Compound; Space group; System; Functional; Remark; Calculated maximum bandgap in the neighbourhood of the Fermi energy [eV]; Calculated E_gap (HOMO-LUMO) [eV]
orthorhombic GaSF; Pnnm, #58; Sb at the S position (Sb(S)), 1 in 8; vdW-DF2; doubtful: the moment doesn't fit the electron count, so bands are partly filled on this k-mesh; 0.846; 0.000